Calculations on a Zn-on-Mn substitution in V2CrMn [P4/mmm] (1-in-8 replacement) with PET-OMat-S (machine-learned potential) yield a substitution energy of 1.1 eV.